Computed values

## MgPo (F-43m, no. 216)
Boltzmann equation in r2SCAN+rVV10 results
share of the lattice thermal conductivity that is tunnelling between modes at 300 K by the Boltzmann equation in r2SCAN: 1.11 %
ratio of the best direction's lattice thermal conductivity to the worst's at 300 K by the Boltzmann equation in r2SCAN: 1.00
lattice thermal conductivity in its worst direction at 300 K by the Boltzmann equation in r2SCAN: 8.27 W/(m K)
mean width of the phonons, as a share of their frequency, at 300 K by the Boltzmann equation in r2SCAN: 2.11 %
mean lattice thermal conductivity at 300 K by the Boltzmann equation in r2SCAN: 8.27 W/(m K)

## AlBS3 (Cc), (010) surface
DFT-r2SCAN results
remark: may be polar
surface energy: 0.37 J/m2

## NbVP₄ (Cm, no. 8)
Meep, on r2SCAN results
wire-grid extinction ratio at 365 nm: 57.0 dB
wire-grid transmittance at 365 nm: 56 %

## Cs2Au3 (Immm)
rev-vdW-DF2 results
density: 9.06 g/cm³
energy above competing phases: -2 meV/atom
states at Fermi level: 0.22 per eV per atom

## Cd₂SbI (I-42d, no. 122), temperature: 300
Boltzmann equation in PET-OMAD, on a structure that the potential relaxed and DFT didn't results
mean width of the phonons, as a share of their frequency, at 300 K by the Boltzmann equation in a learned potential: 8.70 %

## WO₂(SeO₃) (P2₁/c, no. 14)
r2SCAN+D4 results
bulk modulus: 50 GPa

## NbMoTcS6 (P1), temperature: 300
Boltzmann equation in r2SCAN+rVV10 results
remark: relaxed again to a volume 9% larger than its try's
mean lattice thermal conductivity at 300 K by the Boltzmann equation in r2SCAN: 52.67 W/(m K)
mean width of the phonons, as a share of their frequency, in r2SCAN with dispersion forces at 300 K: 0.2 %
share of the lattice thermal conductivity that is tunnelling between modes at 300 K by the Boltzmann equation in r2SCAN: 0.18 %

## Ba3CdCo2O6 (C2)
r2SCAN+U results
remark: without scattering by spins
lattice thermal conductivity along a at 300 K by the Boltzmann equation in r2SCAN+U: 1.22 W/(m K)
lattice thermal conductivity along b at 300 K by the Boltzmann equation in r2SCAN+U: 1.40 W/(m K)
lattice thermal conductivity along c at 300 K by the Boltzmann equation in r2SCAN+U: 1.39 W/(m K)
lattice thermal conductivity in its best direction at 300 K by the Boltzmann equation in r2SCAN+U: 1.40 W/(m K)
mean lattice thermal conductivity with one isotope of each element at 300 K by the Boltzmann equation in r2SCAN+U: 1.34 W/(m K)

## CdZn2As2 (I41/acd)
DFT-r2SCAN results
formation energy: -0.18 eV/atom

## W₇N (Amm2, no. 38), spin-orbit: if heavy
Eliashberg theory (on r2SCAN's linear response, with PBEsol's spin-orbit correction) results
superconducting temperature by isotropic Eliashberg theory in r2SCAN, with any correction for spin-orbit coupling: 2.2 K
superconducting temperature by anisotropic Eliashberg theory: 3.2 K
electron-phonon coupling λ: 0.54
logarithmic mean energy of the phonons that couple in r2SCAN, with any correction for spin-orbit coupling: 20.5 meV
Sommerfeld coefficient γ in r2SCAN, with any correction for spin-orbit coupling: 13.12 mJ/(mol K²)
London penetration depth without defects in r2SCAN, with any correction for spin-orbit coupling: 48 nm

## LuTaP₂(10-13) slab (P6₃/mmc, no. 194)
DFT-r2SCAN results
work function: 3.11 eV

## GePN₃ (Cc, no. 9), temperature: 300, mass of: Ge, mass: 28.0
Boltzmann equation in r2SCAN, with Ge's mass set to 28 results
share of the lattice thermal conductivity that is tunnelling between modes at 300 K by the Boltzmann equation in r2SCAN, with one element's mass changed: 0.23 %
share of the heat-carrying phonons' scattering that is by four-phonon collisions at 300 K by the Boltzmann equation in r2SCAN, with one element's mass changed: 5.9 %
free path beyond which half of the heat is carried at 300 K by the Boltzmann equation in r2SCAN, with one element's mass changed: 279.3 nm
lattice thermal conductivity along a at 300 K by the Boltzmann equation in r2SCAN, with one element's mass changed: 52.92 W/(m K)
lattice thermal conductivity along b at 300 K by the Boltzmann equation in r2SCAN, with one element's mass changed: 64.06 W/(m K)
lattice thermal conductivity along c at 300 K by the Boltzmann equation in r2SCAN, with one element's mass changed: 73.03 W/(m K)

## Ti₅CN₄ (I4/m, no. 87), spin-orbit: if heavy
DFT-r2SCAN results
logarithmic mean energy of the phonons that couple: 37.6 meV
London penetration depth without defects in r2SCAN, with any correction for spin-orbit coupling: 39 nm
coherence length without defects in r2SCAN, with any correction for spin-orbit coupling: 85 nm
spread of the superconducting gap over the Fermi surface in r2SCAN, with any correction for spin-orbit coupling: 41 %
product of λ and the phonons' mean square energy in r2SCAN, with any correction for spin-orbit coupling: 1249 meV²

## HgAl₂GeAs₄ (I-42m, no. 121)
r2SCAN+rVV10 results
shear modulus: 38 GPa
Young's modulus: 97 GPa

## Cs2K5GaAs2 (C2/m)
DFT-r2SCAN results
formation energy: -0.35 eV/atom

## YAG (Y₃Al₅O₁₂) (Ia-3d, no. 230), (110) face
DFT-r2SCAN results
surface energy: 2.31 J/m2

## Li₅Pd₄Pt (P-6m2, no. 187)
DFT-r2SCAN results
formation energy: -0.46 eV/atom

## Sc₂AsTe (P6₃/mmc, no. 194)
r2SCAN+rVV10 results
volume: 22.6 Å³/atom

## CuAu₂TaTe₄ (P3₁, no. 144)
DFT-r2SCAN results
formation energy: -0.28 eV/atom

## Zn4In2As3I5 (Cmm2)
r2SCAN+rVV10 results
bulk modulus: 25 GPa

## Fe8Co3Au (P4/mmm)
DFT-r2SCAN results
remark: the magnetic order is undecided
largest atomic moment: 3.13 μB
magnetisation: 0.00 T
size of the spin polarisation at Fermi level: 0.00 %
lead of parallel spins over the best other order: -1 meV per magnetic atom

## SrI2·6H2O (P321), (01-11) surface
r2SCAN+rVV10 results
surface energy: 0.21 J/m2

## Ag2BeSiO4 (Pc)
DFT-r2SCAN results
bulk modulus: 138 GPa

## HfAlB₄ (P6/mmm, no. 191), spin-orbit: if heavy
the Boltzmann equation for a metal (on r2SCAN's electron-phonon coupling, with PBEsol's spin-orbit correction) results
phonon-limited resistivity at 300 K in r2SCAN, with any correction for spin-orbit coupling: 11.13 μΩ cm
phonon-limited resistivity at 300 K along the best direction: 11.01 μΩ cm
ratio of the highest to the lowest resistivity by direction: 1.03
mean free path of electrons at 300 K in r2SCAN, with any correction for spin-orbit coupling: 12.3 nm
Drude lifetime of the electrons at 300 K in r2SCAN, with any correction for spin-orbit coupling: 13.6 fs
resistivity at 300 K of a square wire 8 nm wide in r2SCAN, with any correction for spin-orbit coupling: 25.9 μΩ cm